Y8C2BiSb3 [#38] by r2SCAN meta-GGA => ρ_calc 5.985 g/cm³, mean distance to the closest neighbouring atom 2.640 angstrom, a 6.786 angstrom, unit-cell parameter b 6.786 angstrom, c-axis lattice parameter 15.78 angstrom, mean nearest-neighbour (NN) distance of antimony for a coordination number of 9 3.318 angstrom
SiGe3O8 [#18] by HSE06 hybrid DFT => ρ_calc 3.348 g/cm³, mean distance to the closest neighbouring atom 1.685 angstrom, a 7.142 angstrom, unit-cell parameter b 7.192 angstrom, c-axis lattice parameter 7.221 angstrom, mean nearest-neighbour (NN) distance of silicon for a coordination number of 4 1.620 angstrom
ZnSiO3 [#161] by HSE06 hybrid DFT => ρ_calc 5.608 g/cm³, mean distance to the closest neighbouring atom 1.817 angstrom, a 4.847 angstrom, c-axis lattice parameter 12.35 angstrom, mean nearest-neighbour (NN) distance of silicon for a coordination number of 6 1.801 angstrom; vs measured: ZnSiO3 (ilmenite, R-3): density 5.253 g/cm³ (X-ray density, powder X-ray diffraction)
AgHgSCl [#51] by HSE06 hybrid DFT => ρ_calc 5.823 g/cm³, mean distance to the closest neighbouring atom 2.497 angstrom, unit-cell parameter b 4.632 angstrom, c-axis lattice parameter 9.242 angstrom, mean nearest-neighbour (NN) distance of chlorine for a coordination number of 2 2.712 angstrom
Hf2ZrFe6Al3 [#71] by DFT (PBEsol) => ρ_calc 9.036 g/cm³, mean distance to the closest neighbouring atom 2.575 angstrom, a 4.215 angstrom, unit-cell parameter b 5.961 angstrom, c-axis lattice parameter 12.64 angstrom, mean nearest-neighbour (NN) distance of hafnium for a coordination number of 8 2.580 angstrom
Ir4RhCu2 [#71] by r2SCAN meta-GGA => ρ_calc 17.59 g/cm³, mean distance to the closest neighbouring atom 2.640 angstrom, a 2.702 angstrom, unit-cell parameter b 3.764 angstrom, c-axis lattice parameter 18.54 angstrom, mean nearest-neighbour (NN) distance of rhodium for a coordination number of 12 2.678 angstrom
AlGaSn2Te2 [#10] by rVV10 => ρ_calc 4.830 g/cm³, mean distance to the closest neighbouring atom 2.706 angstrom, a 7.592 angstrom, unit-cell parameter b 4.376 angstrom, c-axis lattice parameter 12.46 angstrom, ∠(a, c) of the conventional cell 101.7 °
Ti8V4Pd3Au [#8] by r2SCAN meta-GGA => ρ_calc 7.507 g/cm³, mean distance to the closest neighbouring atom 2.535 angstrom, a 9.890 angstrom, unit-cell parameter b 9.962 angstrom, c-axis lattice parameter 6.991 angstrom, ∠(a, c) of the conventional cell 134.9 °
HfZrSe2H4 [#6] by HSE06 hybrid DFT => ρ_calc 7.441 g/cm³, mean distance to the closest neighbouring atom 2.167 angstrom, mean nearest-neighbour (NN) distance of hafnium for a coordination number of 6 2.086 angstrom, mean nearest-neighbour (NN) distance of zirconium for a coordination number of 6 2.097 angstrom
Mn3Fe2Ge3 [#69] by DFT (PBEsol) => ρ_calc 8.992 g/cm³, mean distance to the closest neighbouring atom 2.455 angstrom, a 5.650 angstrom, unit-cell parameter b 8.033 angstrom, c-axis lattice parameter 8.046 angstrom, mean nearest-neighbour (NN) distance of manganese for a coordination number of 8 2.457 angstrom
AgPd5Al9 [#146] by r2SCAN meta-GGA => ρ_calc 6.048 g/cm³, mean distance to the closest neighbouring atom 2.530 angstrom, a 7.354 angstrom, c-axis lattice parameter 15.52 angstrom, mean nearest-neighbour (NN) distance of silver for a coordination number of 11 2.745 angstrom, mean nearest-neighbour (NN) distance of palladium for a coordination number of 11 2.694 angstrom
YIn2GaAl3N7 [Cm] by HSE06 hybrid DFT => ρ_calc 5.258 g/cm³, mean distance to the closest neighbouring atom 1.960 angstrom, a 14.58 angstrom, unit-cell parameter b 3.299 angstrom, c-axis lattice parameter 8.005 angstrom, ∠(a, c) of the conventional cell 111.4 °
Ba3Au3In6SiGe2 [#42] by r2SCAN meta-GGA => ρ_calc 8.037 g/cm³, mean distance to the closest neighbouring atom 2.840 angstrom, a 6.633 angstrom, unit-cell parameter b 19.89 angstrom, c-axis lattice parameter 11.68 angstrom, mean shortest distance from Ge to any other atom 2.570 angstrom
SrPb3O4 [#221] by r2SCAN meta-GGA => ρ_calc 9.136 g/cm³, mean distance to the closest neighbouring atom 2.600 angstrom, a 5.199 angstrom, mean nearest-neighbour (NN) distance of strontium for a coordination number of 6 2.600 angstrom, mean nearest-neighbour (NN) distance of lead for a coordination number of 6 2.600 angstrom
K2PdSSe [#8] by r2SCAN meta-GGA => ρ_calc 3.825 g/cm³, mean distance to the closest neighbouring atom 2.764 angstrom, a 13.26 angstrom, unit-cell parameter b 9.534 angstrom, c-axis lattice parameter 8.174 angstrom, ∠(a, c) of the conventional cell 96.53 °
Ni2Cu3In5 [#8] by r2SCAN meta-GGA => ρ_calc 8.808 g/cm³, mean distance to the closest neighbouring atom 2.626 angstrom, a 12.79 angstrom, unit-cell parameter b 4.337 angstrom, c-axis lattice parameter 7.267 angstrom, ∠(a, c) of the conventional cell 124.4 °
AgTeCl5F [#107] by r2SCAN meta-GGA => ρ_calc 2.978 g/cm³, mean distance to the closest neighbouring atom 2.332 angstrom, a 7.159 angstrom, c-axis lattice parameter 9.395 angstrom, mean shortest distance from Cl to any other atom 2.461 angstrom
NaLiRaSnSe4 [#82] by DFT (PBEsol) => ρ_calc 5.039 g/cm³, mean distance to the closest neighbouring atom 2.699 angstrom, a 7.348 angstrom, c-axis lattice parameter 8.430 angstrom, mean nearest-neighbour (NN) distance of lithium for a coordination number of 4 2.571 angstrom, mean nearest-neighbour (NN) distance of sodium for a coordination number of 4 2.892 angstrom
Zr6AlGaP [P-6] by r2SCAN meta-GGA => ρ_calc 6.153 g/cm³, mean distance to the closest neighbouring atom 2.802 angstrom, a 7.517 angstrom, c-axis lattice parameter 3.723 angstrom, mean nearest-neighbour (NN) distance of aluminum for a coordination number of 9 2.941 angstrom, mean nearest-neighbour (NN) distance of gallium for a coordination number of 9 2.911 angstrom
SrCa3Rh2Ag2N2 [Fmmm] by r2SCAN meta-GGA => ρ_calc 5.481 g/cm³, mean distance to the closest neighbouring atom 2.417 angstrom, a 7.584 angstrom, unit-cell parameter b 10.14 angstrom, c-axis lattice parameter 10.36 angstrom, mean nearest-neighbour (NN) distance of calcium for a coordination number of 2 2.532 angstrom
Hf2TeS3 [#164] by r²SCAN+D3(BJ) => ρ_calc 6.432 g/cm³, mean distance to the closest neighbouring atom 2.599 angstrom, a 7.400 angstrom, c-axis lattice parameter 6.323 angstrom, mean nearest-neighbour (NN) distance of sulfur for a coordination number of 3 2.549 angstrom, mean nearest-neighbour (NN) distance of tellurium for a coordination number of 3 2.861 angstrom
CsRbCdSnTe4 [#23] by HSE06 hybrid DFT => ρ_calc 5.049 g/cm³, mean distance to the closest neighbouring atom 3.036 angstrom, mean nearest-neighbour (NN) distance of rubidium for a coordination number of 10 3.882 angstrom, mean nearest-neighbour (NN) distance of cesium for a coordination number of 10 3.882 angstrom
PdPt7Zn3 [#8] by r2SCAN meta-GGA => ρ_calc 16.96 g/cm³, mean distance to the closest neighbouring atom 2.704 angstrom, a 8.767 angstrom, unit-cell parameter b 3.845 angstrom, c-axis lattice parameter 10.09 angstrom, ∠(a, c) of the conventional cell 106.1 °
Au2Cu4MgZn [#21] by r2SCAN meta-GGA => ρ_calc 10.99 g/cm³, mean distance to the closest neighbouring atom 2.678 angstrom, a 5.398 angstrom, unit-cell parameter b 7.629 angstrom, c-axis lattice parameter 5.415 angstrom, mean nearest-neighbour (NN) distance of zinc for a coordination number of 12 2.694 angstrom
Ce3In2 [Immm] by DFT (PBEsol) => ρ_calc 7.980 g/cm³, mean distance to the closest neighbouring atom 2.912 angstrom, a 5.144 angstrom, unit-cell parameter b 7.216 angstrom, c-axis lattice parameter 7.288 angstrom, mean nearest-neighbour (NN) distance of cerium for a coordination number of 9 3.287 angstrom
LaLu3Al4O12 [#229] by HSE06 hybrid DFT => ρ_calc 7.990 g/cm³, mean distance to the closest neighbouring atom 1.993 angstrom, a 7.372 angstrom, mean nearest-neighbour (NN) distance of lanthanum for a coordination number of 12 2.637 angstrom, mean nearest-neighbour (NN) distance of lutetium for a coordination number of 12 2.596 angstrom
V4Se3S5 [#8] by rVV10 => ρ_calc 4.409 g/cm³, mean distance to the closest neighbouring atom 2.401 angstrom, a 11.45 angstrom, unit-cell parameter b 6.597 angstrom, c-axis lattice parameter 5.993 angstrom, ∠(a, c) of the conventional cell 90.75 °
Cs2AgAuCl4F2 [#69] by HSE06 hybrid DFT => ρ_calc 4.257 g/cm³, mean distance to the closest neighbouring atom 2.479 angstrom, a 9.683 angstrom, unit-cell parameter b 10.57 angstrom, c-axis lattice parameter 11.44 angstrom
Hf5ZrN6 [#174] by r2SCAN meta-GGA => ρ_calc 11.59 g/cm³, mean distance to the closest neighbouring atom 2.192 angstrom, a 5.395 angstrom, c-axis lattice parameter 6.069 angstrom, mean nearest-neighbour (NN) distance of zirconium for a coordination number of 3 2.259 angstrom, mean nearest-neighbour (NN) distance of hafnium for a coordination number of 3 2.206 angstrom
Co4AsP3S4 [#8] by r2SCAN meta-GGA => ρ_calc 5.358 g/cm³, mean distance to the closest neighbouring atom 2.209 angstrom, a 8.945 angstrom, unit-cell parameter b 6.790 angstrom, c-axis lattice parameter 7.015 angstrom, ∠(a, c) of the conventional cell 129.3 °
LaNdAl2O2Se4 [Cm] by DFT (PBEsol) => ρ_calc 6.216 g/cm³, mean distance to the closest neighbouring atom 2.311 angstrom, a 11.35 angstrom, unit-cell parameter b 3.852 angstrom, c-axis lattice parameter 8.369 angstrom, ∠(a, c) of the conventional cell 90.80 °
SrCaPd2Ga4Si2 [#5] by r2SCAN meta-GGA => ρ_calc 5.970 g/cm³, mean distance to the closest neighbouring atom 2.627 angstrom, a 5.927 angstrom, unit-cell parameter b 10.67 angstrom, c-axis lattice parameter 5.946 angstrom, ∠(a, c) of the conventional cell 91.28 °